DFT results

PBE-D4 predicts that Zr-CHA (silica framework with 0 Ge) has a binding of H2O of 78.0 kJ/mol, a binding of CH3CN of 103 kJ/mol, a density of 1.59 g/cm³ and a largest sphere that passes of 3.5 Å.